Simulation summary

1. amorphous gallium zinc oxide with an atomic Ga:Zn ratio of 5:1, O vacancy holding one H (charge 0; as H on metal; the missing O was bonded to 3 Ga; nearest metals Ga at 1.5 Å, Ga at 2.9 Å, Ga at 3.1 Å, Ga at 3.2 Å and Ga at 3.3 Å): r2SCAN meta-GGA (remark: not checked against measurements; a learned potential made the glass; this form is never the stable one in HSE06) rms EPR linewidth ΔB_rms (whole pattern, In, Ga and H hyperfine structure) 70.3 mT, root-mean-square width of the entire electron spin resonance spectrum arising from indium, gallium and hydrogen hyperfine interactions (neglecting the nucleus that broadens it most) 26.3 mT, spin participation number divided by the number of atoms in the cell (N ≈ 170) 0.042
2. amorphous InGaZnO4, O vacancy holding one H (charge 0; as H on metal; the missing O was bonded to 3 In and 1 Zn; nearest metals Zn at 1.8 Å, In at 2.2 Å, In at 2.4 Å, In at 2.4 Å and Ga at 3.7 Å): r2SCAN meta-GGA (remark: not checked against measurements; a learned potential made the glass; it may ionize in a larger cell; this form is never the stable one in HSE06) rms EPR linewidth ΔB_rms (whole pattern, In, Ga and H hyperfine structure) 647.8 mT, root-mean-square width of the entire electron spin resonance spectrum arising from indium, gallium and hydrogen hyperfine interactions (neglecting the nucleus that broadens it most) 63.2 mT, spin participation number divided by the number of atoms in the cell (N ≈ 170) 0.041
3. amorphous oxide with a metal composition of In:Ga:Zn = 1:3:6, O vacancy holding one H (charge 0; as H on metal; the missing O was bonded to 3 In and 1 Zn; nearest metals Zn at 2.3 Å, In at 2.3 Å, In at 2.3 Å, In at 2.6 Å and In at 3.0 Å): HSE06 on r²SCAN geometries (remark: not checked against measurements; a learned potential made the glass; it may ionize in a larger cell; this form is never the stable one in HSE06) rms EPR linewidth ΔB_rms (whole pattern, In, Ga and H hyperfine structure) 564.2 mT, root-mean-square width of the entire electron spin resonance spectrum arising from indium, gallium and hydrogen hyperfine interactions (neglecting the nucleus that broadens it most) 46.1 mT, spin participation number divided by the number of atoms in the cell (N ≈ 150) 0.045